| formula | space group | theory | result |
|---|---|---|---|
| SrBeF4 | Cmcm | r2SCAN | calculated bandgap energy 8.30 eV |
| B₂AsP | I4̄2d, #122 | r2SCAN+rVV10 | volume per atom 12.6 A^3/atom |